beta-quartz silica (uniaxial [0001] strain of +1%) was studied in PBE+D3, where its energy relative to the unstrained structure equals 0.429 meV per atom and its uniaxial stress (+ tensile, − compressive) equals 1.008 GPa.
galena (PbS) [Fm-3m] (+0.75% uniaxial strain along [001]) was studied in DFT (PBE), where its energy relative to the unstrained structure equals 0.565 meV per atom and its uniaxial stress (+ tensile, − compressive) equals 0.875 GPa.
monoclinic Ga2Al2As3Bi [Pm] ((001) in-plane biaxial strain of -1.5%) was studied in DFT (PBE), where its energy relative to the unstrained structure equals 4.752 meV per atom and its ⟨σ∥⟩ (tension positive) equals -1.971 GPa.
Within PET-OMAD-S (machine-learned potential), Pb2HgSn2Te5 [P4mm] (+1% biaxial strain in the (001) plane) is found to have an energy relative to the unstrained structure of 1.792 meV per atom and a ⟨σ∥⟩ (tension positive) of 0.958 GPa.
rhombohedral CdHgSSe [R3m] ((0001) in-plane biaxial strain of -1%) was studied in SCAN, where its energy relative to the unstrained structure equals 1.222 meV per atom and its ⟨σ∥⟩ (tension positive) equals -0.954 GPa.
Within DFT (PBEsol), rhombohedral Sc4InN5 [R-3m] ((0001) in-plane biaxial strain of +1.5%) is found to have an energy relative to the unstrained structure of 7.128 meV per atom and a ⟨σ∥⟩ (tension positive) of 6.740 GPa.
Within DFT (PBEsol), cotunnite (lead chloride) [Pnma] ((010) in-plane biaxial strain of +2.25%) is found to have an energy relative to the unstrained structure of 1.982 meV per atom and a ⟨σ∥⟩ (tension positive) of 0.710 GPa.
Within EAM (force field), orthorhombic W4Mo3 [Fmm2] (uniaxial [010] strain of +1%) is found to have an energy relative to the unstrained structure of 1.796 meV per atom and a uniaxial stress (+ tensile, − compressive) of 3.646 GPa.
Within DFT (PBEsol), orthorhombic Ge2N2O [Cmc2_1] (biaxially strained by +1% in the (001) plane, cell otherwise fixed) is found to have an energy relative to the unstrained structure of 1.635 meV per atom and a ⟨σ∥⟩ (tension positive) of 2.015 GPa.
Within Stillinger-Weber (force field), wurtzite mercury sulfide (uniaxial [11-20] strain of -1.2%) is found to have an energy relative to the unstrained structure of 0.775 meV per atom and a uniaxial stress (+ tensile, − compressive) of -0.821 GPa.
monoclinic In3PAsSb [Cm] ((100) in-plane biaxial strain of +2.4%) was studied in SevenNet-l3i5 (machine-learned potential), where its energy relative to the unstrained structure equals 9.089 meV per atom and its ⟨σ∥⟩ (tension positive) equals 1.962 GPa.
Within MACE-MPA-0 (machine-learned potential), monoclinic PbCdSn2S4 [C2/m] (biaxially strained by -2.25% in the (100) plane, cell otherwise fixed) is found to have an energy relative to the unstrained structure of 6.109 meV per atom and a ⟨σ∥⟩ (tension positive) of -1.665 GPa.
Within SevenNet-l3i5 (machine-learned potential), trigonal Sr3GeS [P3m1] ((0001) in-plane biaxial strain of +2%) is found to have an energy relative to the unstrained structure of 5.244 meV per atom and a ⟨σ∥⟩ (tension positive) of 1.200 GPa.
Al2PAs [P3m1] (-1% biaxial strain in the (0001) plane) was studied in GFN1-xTB (tight binding), where its energy relative to the unstrained structure equals 2.028 meV per atom and its ⟨σ∥⟩ (tension positive) equals -1.532 GPa.
trigonal Hg2SSe [P3m1] (biaxially strained by +2.4% in the (0001) plane, cell otherwise fixed) was studied in DFT (PBE), where its energy relative to the unstrained structure equals 10.29 meV per atom and its ⟨σ∥⟩ (tension positive) equals 2.265 GPa.
rhombohedral Zr2Ti4NbN7 [R-3m] ((0001) in-plane biaxial strain of +0.5%) was studied in PET-OMAD-S (machine-learned potential), where its energy relative to the unstrained structure equals 0.557 meV per atom and its ⟨σ∥⟩ (tension positive) equals 1.741 GPa.
Within CHGNet 0.3.0 (machine-learned potential), rhombohedral iron(III) sulfide [R-3c] ((0001) in-plane biaxial strain of -0.8%) (remark: doubtful: it relaxed to a cell whose proportions differ from the given one's by over 8%) is found to have an energy relative to the unstrained structure of 0.894 meV per atom and a ⟨σ∥⟩ (tension positive) of -1.293 GPa.
21R-silicon carbide (uniaxial [0001] strain of +1.5%) was studied in SevenNet-0 (machine-learned potential), where its energy relative to the unstrained structure equals 2.821 meV per atom and its uniaxial stress (+ tensile, − compressive) equals 5.729 GPa.
In3PSb2 [Imm2] (-0.75% uniaxial strain along [100]) was studied in DFT (PBEsol), where its energy relative to the unstrained structure equals 0.363 meV per atom and its uniaxial stress (+ tensile, − compressive) equals -0.488 GPa.
hexagonal CaGa2 [P6_3/mmc] ((0001) in-plane biaxial strain of +2%) was studied in PET-OMat-S (machine-learned potential), where its energy relative to the unstrained structure equals 6.079 meV per atom and its ⟨σ∥⟩ (tension positive) equals 2.189 GPa.
monoclinic WMo5N6 [C2/m] (strained +3% in shear between [100] and [010]) was studied in PET-OMat-S (machine-learned potential), where its energy relative to the unstrained structure equals 7.488 meV per atom and its shearing stress (τ) equals 7.842 GPa.
Within DFT (PBEsol), cubic GaAl3N4 [P-43m] ((001) in-plane biaxial strain of -3%) is found to have an energy relative to the unstrained structure of 17.82 meV per atom and a ⟨σ∥⟩ (tension positive) of -9.200 GPa.
tetragonal C3Si [P-4m2] ((001) in-plane biaxial strain of -1%) was studied in GFN1-xTB (tight binding), where its energy relative to the unstrained structure equals 2.826 meV per atom and its ⟨σ∥⟩ (tension positive) equals -5.590 GPa.
KLiHI [P4mm] (+3% biaxial strain in the (100) plane) was studied in DFT (PBE), where its energy relative to the unstrained structure equals 5.077 meV per atom and its ⟨σ∥⟩ (tension positive) equals 0.960 GPa.